Calculated properties

r²SCAN+rVV10 shifted to the HSE06 gap gives C$_{7}$H$_{11}$NOS (space group P$\bar{1}$, triclinic) a refractive index at long wavelengths of 1.71, an electronic permittivity of 2.92, a refractive index at 589 nm of 1.73, a birefringence at long wavelengths of 0.075, a birefringence at 589 nm of 0.081 and a Abbe number of 49. r²SCAN+rVV10 shifted to the HSE06 gap gives C$_{7}$H$_{8}$Br$_{2}$ (space group P$\bar{1}$, triclinic) a refractive index at long wavelengths of 1.96, an electronic permittivity of 3.84, a refractive index at 589 nm of 2.14, a birefringence at long wavelengths of 0.529, a birefringence at 589 nm of 0.850 and an onset of direct absorption at 1 per μm of 2.82 eV. r²SCAN shifted to the HSE06 gap predicts that Mg$_{2}$AsH (space group P2$_{1}$/m, monoclinic) has a refractive index at long wavelengths of 2.34, an electronic permittivity of 5.49, a refractive index at 589 nm of 2.54, a birefringence at long wavelengths of 0.275, a birefringence at 589 nm of 0.372 and an onset of direct absorption at 1 per μm of 2.80 eV. r²SCAN shifted to the HSE06 gap gives Cs$_{3}$LaSb$_{2}$O$_{6}$ (space group P$\bar{3}$m1, trigonal) a refractive index at long wavelengths of 1.88, an electronic permittivity of 3.53, a refractive index at 589 nm of 1.93, a birefringence at long wavelengths of 0.068, a birefringence at 589 nm of 0.083 and a Abbe number of 22. r²SCAN+rVV10 shifted to the HSE06 gap gives CsRb2Np3S8 (space group R3m) a refractive index at long wavelengths of 2.30, an electronic permittivity of 5.27, a refractive index at 589 nm of 2.48, a birefringence at long wavelengths of 0.309, a birefringence at 589 nm of 0.424 and an onset of direct absorption at 1 per μm of 1.58 eV. r²SCAN shifted to the HSE06 gap gives Ca$_{2}$GeAs$_{2}$ (space group P2$_{1}$/c, monoclinic) a refractive index at long wavelengths of 3.50, an electronic permittivity of 12.3, a refractive index at 589 nm of 3.61, a birefringence at long wavelengths of 0.266, a birefringence at 589 nm of 1.430 and an onset of direct absorption at 1 per μm of 1.19 eV. r²SCAN shifted to the HSE06 gap with spin–orbit coupling gives FrAcPo$_{2}$ (space group R$\bar{3}$m, rhombohedral) a refractive index at long wavelengths of 2.60, an electronic permittivity of 6.74, a refractive index at 589 nm of 3.16, a birefringence at long wavelengths of 0.115, a birefringence at 589 nm of 0.314 and an onset of direct absorption at 1 per μm of 1.67 eV. r²SCAN shifted to the HSE06 gap gives magnesium aluminate (space group P3m1, trigonal) a refractive index at long wavelengths of 1.67, an electronic permittivity of 2.79, a refractive index at 589 nm of 1.68, a birefringence at long wavelengths of 0.000, a birefringence at 589 nm of 0.000 and a Abbe number of 77. In experiments on MgAl2O4 (Fd-3m), the refractive index is 1.72 (mean index) and the electronic permittivity is 2.95 (square of refractive index, labelled sodium D line). r²SCAN shifted to the HSE06 gap gives Ag$_{2}$ZnSiS$_{4}$ (space group Pmn2$_{1}$, orthorhombic) a refractive index at long wavelengths of 2.37, an electronic permittivity of 5.61, a refractive index at 589 nm of 2.49, a birefringence at long wavelengths of 0.083, a birefringence at 589 nm of 0.092 and an onset of direct absorption at 1 per μm of 2.98 eV. r²SCAN shifted to the HSE06 gap gives ScGaO$_{3}$ (space group R$\bar{3}$, rhombohedral) a refractive index at long wavelengths of 1.96, an electronic permittivity of 3.86, a refractive index at 589 nm of 2.00, a birefringence at long wavelengths of 0.054, a birefringence at 589 nm of 0.057 and a Abbe number of 45. r²SCAN shifted to the HSE06 gap predicts that RaSn(BO$_{3}$)$_{2}$ (space group R$\bar{3}$, rhombohedral) has a refractive index at long wavelengths of 1.72, an electronic permittivity of 2.95, a refractive index at 589 nm of 1.73, a birefringence at long wavelengths of 0.057, a birefringence at 589 nm of 0.061 and a Abbe number of 61. r²SCAN+rVV10 shifted to the HSE06 gap gives C$_{10}$H$_{12}$N$_{2}$O$_{5}$ (space group P2$_{1}$, monoclinic) a refractive index at long wavelengths of 1.68, an electronic permittivity of 2.81, a refractive index at 589 nm of 1.70, a birefringence at long wavelengths of 0.131, a birefringence at 589 nm of 0.148 and a Abbe number of 37. r²SCAN shifted to the HSE06 gap predicts that NASICON-type SrZr$_{4}$(PO$_{4}$)$_{6}$ has a refractive index at long wavelengths of 1.66, an electronic permittivity of 2.75, a refractive index at 589 nm of 1.68, a birefringence at long wavelengths of 0.013, a birefringence at 589 nm of 0.014 and a Abbe number of 49. r²SCAN+U shifted to the HSE06 gap predicts that NiS$_{3}$O$_{9}$ (space group Cc, monoclinic) has a refractive index at long wavelengths of 1.66, an electronic permittivity of 2.75, a refractive index at 589 nm of 1.69, a birefringence at long wavelengths of 0.111, a birefringence at 589 nm of 0.124 and a Abbe number of 31. r²SCAN+rVV10 shifted to the HSE06 gap predicts that C13H6O4S5 (space group Cm) has a refractive index at long wavelengths of 2.05, an electronic permittivity of 4.21, a refractive index at 589 nm of 2.21, a birefringence at long wavelengths of 0.594, a birefringence at 589 nm of 0.758 and a Abbe number of 5.8. r²SCAN+rVV10 shifted to the HSE06 gap predicts that C$_{6}$H$_{5}$Ag$_{2}$ClO$_{5}$S (space group P2$_{1}$/c, monoclinic) has a refractive index at long wavelengths of 1.87, an electronic permittivity of 3.49, a refractive index at 589 nm of 1.92, a birefringence at long wavelengths of 0.193, a birefringence at 589 nm of 0.219 and a Abbe number of 20. r²SCAN shifted to the HSE06 gap predicts that SrV2O6 (space group Pnma) has a refractive index at long wavelengths of 2.15, an electronic permittivity of 4.61, a refractive index at 589 nm of 2.22, a birefringence at long wavelengths of 0.119, a birefringence at 589 nm of 0.115 and a Abbe number of 22. r²SCAN+rVV10 shifted to the HSE06 gap gives Bi$_{2}$PoSe$_{2}$ (space group R3m, rhombohedral) a refractive index at long wavelengths of 4.73, an electronic permittivity of 22.3, a refractive index at 589 nm of 6.40, a birefringence at long wavelengths of 0.277, a birefringence at 589 nm of 0.501 and an onset of direct absorption at 1 per μm of 0.89 eV. r²SCAN+rVV10 shifted to the HSE06 gap predicts that YAsOSe$_{2}$ (space group P4/nmm, tetragonal) has a refractive index at long wavelengths of 7.91, an electronic permittivity of 62.5, a birefringence at long wavelengths of 6.414, a birefringence at 589 nm of 1.415, an onset of direct absorption at 1 per μm of 0.28 eV and a theoretical onset above band gap of 0.00 eV. r²SCAN+U+rVV10 shifted to the HSE06 gap predicts that KTiBr$_{4}$ (space group P$\bar{1}$, triclinic) has a refractive index at long wavelengths of 1.89, an electronic permittivity of 3.57, a refractive index at 589 nm of 1.96, a birefringence at long wavelengths of 0.159, a birefringence at 589 nm of 0.205 and a Abbe number of 15. r²SCAN shifted to the HSE06 gap with spin–orbit coupling gives ThNAt (space group P4/nmm, tetragonal) a refractive index at long wavelengths of 2.51, an electronic permittivity of 6.30, a refractive index at 589 nm of 2.66, a birefringence at long wavelengths of 0.142, a birefringence at 589 nm of 0.176 and a Abbe number of 13. r²SCAN shifted to the HSE06 gap gives Cs$_{2}$KReO$_{4}$ (space group I$\bar{4}$, tetragonal) a refractive index at long wavelengths of 1.87, an electronic permittivity of 3.51, a refractive index at 589 nm of 1.93, a birefringence at long wavelengths of 0.061, a birefringence at 589 nm of 0.056 and a Abbe number of 19. r²SCAN+U shifted to the HSE06 gap gives Ni$_{2}$V$_{4}$O$_{9}$ (space group Cc, monoclinic) a refractive index at long wavelengths of 2.81, an electronic permittivity of 7.89, a refractive index at 589 nm of 2.87, a birefringence at long wavelengths of 0.054, a birefringence at 589 nm of 0.322 and an onset of direct absorption at 1 per μm of 1.63 eV. r²SCAN+rVV10 shifted to the HSE06 gap gives K2LiEuCl6 (space group Fm-3m) a refractive index at long wavelengths of 1.69, an electronic permittivity of 2.86, a refractive index at 589 nm of 1.77, an onset of direct absorption at 1 per μm of 2.52 eV, a theoretical onset above band gap of 0.12 eV and an onset of direct absorption at 10 per μm of 2.67 eV.